Computed values

Formula  Case  Theory  Remark  Core-level O 1s binding energy (from the vacuum level of the adsorbate-free surface, calibrated to one measured line) [eV]  Core-level O 1s binding-energy shift (relative to the substrate's own line) [eV]  Initial-state part of the O 1s shift (relative to the substrate's own line) [eV]  Final-state (screening) part of the O 1s shift (relative to the substrate's own line) [eV]
bare amorphous InGaZnO4  surface O atom (bonded to Ga, Zn and In, and to Zn of the adsorbate; 1.9 Å below the adsorbate-free surface's top heavy atom) beside intact adsorbed ZnCl2, coverage 0.86 per nm²  r2SCAN ΔSCF on r2SCAN+rVV10 geometries  its lab check passed, but had no case like this; one small patch, and a learned potential made the glass  536.58  0.54  0.55  -0.01